DFT results

[r²SCAN] CN-terminated Ge2 slab with an H-passivated back side at −1.7% strain and a sheet electron concentration of 25×10¹² cm⁻²: Stark shift of the gap = 10 meV, gate voltage = -0.944 V, capacitance-equivalent thickness = 1.83 nm
[Quantum ESPRESSO (PBE, charged gate)] H|Ge1Si1|H at −2.5% strain with 6×10¹² holes per cm²: Stark shift of the gap = 61 meV
[our DFT code (LDA, rigid bands)] Br|Si3|CH3 at −1.2% strain with 9×10¹² electrons per cm²: Stark shift of the gap = 23 meV, gate voltage = 0.508 V, capacitance-equivalent thickness = 1.49 nm